DFT results

B₆Ni₅Pt [Cm] / r2SCAN meta-GGA / enthalpy of formation: -0.1 eV atom⁻¹
BrCl₃CsOP [P1] / TPSS (remark: doubtful: it includes the strain energy of another functional's geometry) / enthalpy of formation: -1.2 eV atom⁻¹
Mo₃NbTa₂ [R-3m] / DFT (PBEsol) / enthalpy of formation: 0.0 eV atom⁻¹
Hg₄PbSe₂Te₃ [I-4m2] / DFT (PBEsol) / enthalpy of formation: -0.1 eV atom⁻¹